Calculated properties

We ran optB88-vdW//rev-vdW-DF2 on AlClF2* ⟶ AlF2* + Cl* at the Al-terminated (110) facet of γ-phase TiAl (remark: this method puts whole depositions too far uphill) and found that its reaction energy relative to isolated adsorbed species, without coadsorbate interactions is 0.46 eV.
When the gas-phase oxidative-addition pathway from Pt(CH3)2(CO)2 + NH3 to PtH(CH3)2(NH2)(CO)2 is calculated with transition-state theory with Eckart tunneling on PW6B95-D3(BJ)//ωB97X-D3(BJ) (remark: the same calculation in ωB97M-V missed its lab check on rates; may be far slower at low pressure), the log10 rate constant (cm3 molecule-1 s-1, 100 °C, high-P limit) is -53.0, the log10 rate constant (cm3 molecule-1 s-1, 200 °C, high-P limit) is -44.7, the log10 rate constant (cm3 molecule-1 s-1, 300 °C, high-P limit) is -39.2 and the log10 rate constant (cm3 molecule-1 s-1, 400 °C, high-P limit) is -35.3.
When platinum at an interstitial site in β-Si3N4 [P63/m] (charge -1, spin 1/2, about C3h symmetry, nucleus: N with 3 Si at 1.73 to 1.74 Å, 5.42 Å from the atom with the most spin, mean of 6 alike) is calculated with HSE06 hybrid DFT (remark: this charge is never the stable one), the ¹⁴N Fermi contact hyperfine constant is 0.96 MHz, the dipolar hyperfine coupling T of ¹⁴N (A∥ = A_iso + 2T) is 0.11 MHz, the CQ(¹⁴N) is -2.41 MHz, the electric field gradient asymmetry parameter is 0.08, the net unpaired spin inside the atomic Voronoi polyhedron is 0.002 electrons and the integrated p spin density inside the atomic PAW sphere is 0.001 electrons.
When fluorine substituting for oxygen in amorphous indium gallium zinc oxide (In:Ga:Zn = 5:1:6) (mean across sites) is calculated with HSE06 hybrid DFT (remark: a learned potential made the glass; not checked against measurements; some sites trap no further electrons; some of its traps are shallow in r2SCAN, and may ionise in a larger cell), the (1+/1-) CTL below the CBM is -0.93 eV.
When the band of the umbrella of CH3 bonded to Si (3 modes per cell) at the reacting site after the step N-H* + SiMe3(NMe2) → N-SiMe3* + HNMe2 on α-cristobalite SiO2(101) surface with 4.9 NH2/nm² (in-plane cell area of 1.6 nm²) is calculated with DFT (PBEsol) (remark: not checked against measurements; one of several forms of this termination; the product may have lower forms; rough, from few k-points), the infrared band strength per cell, summed over the two in-plane axes is 140 km/mol.
When hafnium at an interstitial site in diamond cubic Si (charge +1, spin 3/2, about Td symmetry, nucleus: Si with 4 Si at 2.32 to 2.46 Å and 1 Hf at 2.52 Å, 2.52 Å from the atom with the most spin, mean of 4 alike) is calculated with r2SCAN on HSE06 geometries (remark: the isotropic part lacks core polarization), the isotropic hyperfine constant a(²⁹Si) is -5.48 MHz and the b(²⁹Si) (A∥ = a + 2b) is -1.07 MHz.
When the gas-phase dissociation AlH(OMe) → Al(OMe) + H is calculated with r2SCAN-D4//ωB97X-D3(BJ) (remark: not checked against measurements), the bond strength (BDE, 0 K) is 1.66 eV.
When the gas-phase dissociative ionization e⁻ + InBr3(NCMe) → InBr2(NCMe) + Br⁺ + 2 e⁻ (NCMe: acetonitrile) is calculated with B2GP-PLYP-D3(BJ)//ωB97X-D3(BJ) (remark: not checked against measurements), the thermochemical onset at 0 K is 15.11 eV.
When the [GeCl2(OH)2(H2O)] species in an aqueous medium (TBP geometry, singlet) is calculated with B3LYP-D4/C-PCM with no outer waters, the d(O–H) of the most positively charged hydrogen is 0.974 Å, the ZPE is 145.5 kJ/mol and the coordination number of germanium is 5.
We ran r2SCAN meta-GGA on an In atom (bonded to 5 O; 3.74 Å from the defect) at an O vacancy (charge 0; the missing O was bonded to 2 Ga and 1 Zn; nearest metals Ga at 1.6 Å, Ga at 1.7 Å, Zn at 2.6 Å, Ga at 3.3 Å and Zn at 3.5 Å) in InGaZnO4 (amorphous, low density, 5.24 g/cm³) (remark: not checked against measurements; a learned potential made the glass; with the core hole its sign may differ) and found that its initial-state In 1s core-level shift (CLS) from the mean In binding energy in the defect-free film is 0.22 eV and its initial-state indium 1s core-electron binding energy minus that of the same atom without the defect is -0.09 eV.
We ran rev-vdW-DF2//r2SCAN+rVV10 on the reaction O-H* + Ru(EtCp)(NC4H4) → O-Ru(EtCp)* + pyrrole (Ru(EtCp)(NC4H4) = (ethylcyclopentadienyl)(pyrrolyl)ruthenium) on a-WO3 with 4.1 OH/nm² (W native oxide model) (A = 1.46 nm² per cell) (remark: r2SCAN+rVV10 missed its lab check on barriers; one patch of a glass that a learned potential made) and found that its barrier height measured from the adsorbed state is 0.46 eV and its ΔE‡ relative to the separated reactants is -0.87 eV.
When the loss of one H atom from adsorbed CH2OH to the Ni/Si-terminated NiSi(111) surface, leaving HCHO* and H* is calculated with harmonic transition-state theory on RPBE//rev-vdW-DF2, the log10 kf(200 °C) in s⁻¹ is 9.5, the log10 kf(300 °C) in s⁻¹ is 10.1, the log10 kf(400 °C) in s⁻¹ is 10.5 and the log₁₀(k_−1/s⁻¹), reverse step, per site with θ = 1 for each reacting adsorbate, T = 300 °C is 0.7.
We ran DFT (PBEsol) on the [010]-oriented step edge on the (100) face of Rh [Fm-3m] (vicinal model: unreconstructed (701), single-height steps, terrace width = 13.2 Å) and found that its decrease in step formation energy per step period upon structural relaxation is 94 meV, its number of extra broken bonds per step period relative to the terraces (3.20 Å cutoff) is 2, its unit cell length along the step edge is 3.77 Å and its height difference between adjacent terraces is 1.89 Å.
We ran r2SCAN-D4//ωB97X-D3(BJ) on the gas-phase dissociation CF3CF2CH3 → CH3CF2CF2 + F (parent molecule: 1,1,1,2,2-pentafluoropropane) (remark: not checked against measurements) and found that its bond strength (BDE, 0 K) is 5.24 eV.
When orthorhombic CuSe (r2SCAN-relaxed structure, a < b < c) is calculated with r2SCAN meta-GGA, the product of bulk resistivity and electron mean free path for current along a, with constant mean free path is 16.3 ×10⁻¹⁶ Ω m², the b-axis ρ₀λ figure of merit in the constant-mean-free-path approximation is 18.5 ×10⁻¹⁶ Ω m², the ρ₀λ product along c (constant mean free path approximation) is 127 ×10⁻¹⁶ Ω m² and the resistivity scaling figure of merit ρλ (constant-λ approximation, from orientation-averaged σ) is 24.3 ×10⁻¹⁶ Ω m².
We ran r2SCAN ΔSCF on r2SCAN+rVV10 geometries on a C atom (in C2H6N; bonded to 3 H and N; one of 4 alike) of the adsorbed product of the step Ti(NMe2)3* → Ti(NMe2)2* + NMe2* (earlier: Ti(NMe2)4 dissociates at its bond to NMe2) on Ru(0001) (clean surface) (adsorbate coverage of 0.99 per nm²) (remark: its lab check passed, but had no case like this; the product may have lower forms) and found that its C 1s core-level binding energy relative to EF (calibrated against one experimental peak) is 285.37 eV.
We ran DFT (PBEsol) on polar orthorhombic (Pca21) HfO2 with Te on 12.5% of the cation sites (stress-free, one quasi-random Hf28Te4O64 cell, single domain, axis 1 the long one and 3 along the polarization as counted from fluorite) (remark: not checked against measurements) and found that its d31 piezoelectric coefficient is -3.6 pm/V, its d32 piezoelectric coefficient is -1.5 pm/V, its d15 piezoelectric coefficient is -4.2 pm/V and its d24 piezoelectric coefficient is 6.2 pm/V.
We ran RPBE on fluorine at an interstitial site in Cu [Fm-3m] (remark: not checked against measurements) and found that its site energy of F relative to its most favourable site, E_f − E_f,min is 0.86 eV.
When the aqueous equilibrium [RuO2F(OH)(H2O)] ⇌ [RuO2F(OH)2]⁻ + H⁺ is calculated with ωB97M-V/SMD//B3LYP-D4 with 12 explicit outer waters (remark: this method missed its lab check; the method's mean absolute error on like measurements is 1.6 log units; a closed shell was kept, though an open one is lower), the acid dissociation constant (pKa) at 25 °C is 2.1 and the standard reaction Gibbs energy at 25 °C is 12.2 kJ/mol.
When a freestanding ZrO2 membrane with (001) faces and 3 cation layers, derived from the polar oIII polymorph (Pca2_1) (P ∥ c, OH⁻(ads) on the P+ face and H⁺(ads) on the P− face, 1 of each per 27 Å² cell) is calculated with HSE06 on r2SCAN+rVV10 geometries (remark: this method missed its lab check; sensitive to the arrangement of H; the k-mesh can miss a band edge), the ionization energy (IE) from the bulk VBM at the face with positive polarization charge is 7.60 eV and the depth of the bulk valence band maximum below the vacuum level of the negative polar face is 7.88 eV.
We ran r2SCAN+rVV10 on a Cl atom (bonded to Ge; one of 2 alike) of gaseous germanium dichloride (GeCl2) (isolated, in vacuum) and found that its length of the Cl–Ge bond is 2.18 Å.
When a single Si atom interacting with a free-standing graphene sheet with one C vacancy is calculated with transition-state theory on HSE06-D3(BJ) on r2SCAN+rVV10 geometries (remark: not checked against measurements; only between two bound sites, not for getting free; rough, by a factor of ten or more; no tunnelling), the lg(k_cross/s⁻¹) for the barrier through the sheet (from the landing site, 25 °C) is 2.8 and the lg(k_cross/s⁻¹) for the barrier through the sheet (from the landing site, 400 °C) is 8.4.
We ran HSE06 on r2SCAN geometries on a Zn atom (with a share of the trapped electrons; neighbours O at 1.89, 2.00 and 2.20 Å; nearest metal Ga at 2.35 Å; 4.73 Å from the defect) at interstitial H (charge -1; as a hydroxyl; nearest metals Zn at 2.4 Å, Zn at 2.4 Å, Zn at 2.4 Å, Ga at 2.9 Å and Zn at 2.9 Å) in gallium zinc oxide (amorphous, 1 Ga per 5 Zn) (remark: such values missed their lab check; a learned potential made the glass; metals trap two of the electrons, and in HSE06 such forms are almost never as stable as charge +1) and found that its ⁶⁷Zn NQCC (C_Q) is -29.2 MHz and its quadrupolar asymmetry parameter ηQ is 0.68.
We ran r2SCAN+rVV10 on an O atom (bonded to H and C, and to Ti of the surface) of intact adsorbed acetylacetone (enol) on bare C54-TiSi2(001) (coverage 0.64 per nm²) (remark: the thin slab distorts; the surface is metastable, as it has a lower form) and found that its length of the O–H bond is 0.97 Å, its length of the O–C bond is 1.54 Å, its O–Ti bond length to the surface is 2.15 Å and its Δz above the uppermost heavy atom of the adsorbate-free surface is 2.0 Å.
When dissociative electron attachment to gas-phase CHF2Cl yielding F⁻ and CHFCl is calculated with PBE0-D3(BJ)//ωB97X-D3(BJ) (remark: not checked against measurements), the thermochemical onset at 0 K is 1.68 eV.
When one Ar atom in a-SiO2 (1 OH per 6 Si, Si36O75H6 supercell) is calculated with transition-state theory on PBE0-D3(BJ) on r2SCAN+rVV10 geometries (remark: not checked against measurements; the glass is a bond-switching model; uncertain by an order of magnitude or more; a real film may be far more permeable), the log₁₀[P/(mol m⁻¹ s⁻¹ Pa⁻¹)] for the dilute gas at 25 °C, 5-cell median is -31.5, the log₁₀[P/(mol m⁻¹ s⁻¹ Pa⁻¹)] for the dilute gas at 200 °C, 5-cell median is -25.1 and the log₁₀[P/(mol m⁻¹ s⁻¹ Pa⁻¹)] for the dilute gas at 400 °C, 5-cell median is -21.8.
We ran r2SCAN + T-matrix and Boltzmann transport on zinc replacing gallium in β-Ga2O3 [C2/m] (tetrahedral Ga position, defect charge -1, defect conc. 1E20/cm³, carrier–phonon scattering omitted, directional avg.) (remark: this method missed its lab check on dopants that give free carriers; the defect's scattering is probably a little low) and found that its κL at 200 K is 29.2 W m-1 K-1, its κL at 400 K is 12.9 W m-1 K-1 and its κL at 600 K is 8.38 W m-1 K-1.
We ran r2SCAN meta-GGA on an O atom (bonded to 1 In, 1 Ga and 1 Zn; 3.15 Å from the defect) at interstitial H (charge -1; as a hydroxyl; nearest metals Ga at 2.4 Å, In at 2.7 Å, In at 2.8 Å, Ga at 3.1 Å and Zn at 3.4 Å) in amorphous oxide with a metal composition of In:Ga:Zn = 1:3:2 (remark: not checked against measurements; a learned potential made the glass; metals trap two of the electrons, and in HSE06 such forms are almost never as stable as charge +1; without the cell's charged background, about 0.2 eV higher per unit of positive charge; with the core hole its sign may differ) and found that its initial-state O 1s core-level shift (CLS) from the mean O binding energy in the defect-free film is -0.17 eV and its initial-state oxygen 1s core-electron binding energy minus that of the same atom without the defect is 0.16 eV.
We ran r2SCAN+rVV10 on w-AlN with 6.25% Si and 2.08% compensating vacancies on the cation sublattice ((0001) film, equibiaxial strain -3%, one SQS realization, cell contents Al44Si3N48) and found that its average Born dynamical charge of Al transverse to the c axis is 2.53 e, its average Born effective charge of Al along the c axis is 2.67 e, its average Born dynamical charge of Si transverse to the c axis is 3.06 e, its average Born effective charge of Si along the c axis is 3.17 e, its average Born dynamical charge of N transverse to the c axis is -2.51 e and its average Born effective charge of N along the c axis is -2.65 e.
When initially clean rutile TiO2(110) with 1.7 O atoms per nm² each replaced by 2 F atoms (surface area of 1.15 nm² per cell) is calculated with rev-vdW-DF2//r2SCAN+rVV10 (remark: a rebuilt layer, which a real surface needn't reach; sensitive to the slab's thickness), the modification-induced vacuum level shift, measured against the potential deep inside the slab is 0.60 eV.
When fluorine at an interstitial site in IrAl [Pm-3m] (energetically preferred site, F with 2 Al and 2 Ir neighbors, referenced to F2 gas) is calculated with RPBE on rescaled r2SCAN geometries (remark: not checked against measurements; the real crystal is probably full of vacancies, unlike this ideal one), the solution energy without ZPE correction is 2.08 eV and the zero-point-corrected dissolution energy (zero-point term from r²SCAN) is 2.12 eV.
We ran r2SCAN on r2SCAN+rVV10 geometries on a free-standing (111) film of 5 cation layers cut from non-polar orthorhombic (Pbcn) Hf0.5Zr0.5O2 (indexed on a 4.9 × 5.7 × 5.2 Å cell, Hf and Zr in alternate planes, with 4 H2O taken up on each face per 48 Å² cell) (remark: the same calculation in r2SCAN+rVV10 missed its lab check) and found that its surface formation energy (mean of both faces, relative to the crystal and free H2O at 0 K) is -0.33 J/m2 and its reaction energy per H2O taken up by the bare film (negative if exothermic) is -1.307 eV.